formula; symmetry; method; remark; maximum zone-center phonon frequency (no LO-TO splitting) [1/cm]
CsLaOTe; R3m, rhombohedral; SevenNet-0 (machine-learned potential); without LO-TO splitting; 242
HfLiNO; Pmmn, orthorhombic; DFT (PBEsol); without LO-TO splitting; 627
YScSe; P4/nmm; DFT (PBEsol); without LO-TO splitting; 299
Co2Pt7; Fmmm, orthorhombic; r2SCAN meta-GGA; without LO-TO splitting; 217